DFT results

[B2GP-PLYP-D3(BJ)//ωB97X-D3(BJ)] gaseous TiCl3I, name: trichloroiodotitanium (remark: not checked against measurements; probably a little low, as the bonds to iodine come out too short): vertical electron affinity = 2.13 eV, anion vertical detachment energy = 2.92 eV